optB88-vdW//rev-vdW-DF2 predicts that the elementary step *N2H4 → 2 *NH2 on Mo(110) in the presence of 2.7 preadsorbed CH2CHCH2 species per nm² (1.12 nm² cell) (remark: the same calculation in rev-vdW-DF2 missed its lab check on clean surfaces' barriers) has an activation barrier from the adsorbed reactant of 0.10 eV, a reverse activation barrier from the separately adsorbed products of 3.14 eV and an energy of the transition state less that on the clean surface, both relative to the gas of 0.43 eV. optB88-vdW//rev-vdW-DF2 predicts that the reaction CHCCHCCCH* → CHCCCHCC* + H* on Ru(10-11) (remark: the same calculation in rev-vdW-DF2 missed its lab check) has an activation barrier from the adsorbed reactant of 0.86 eV.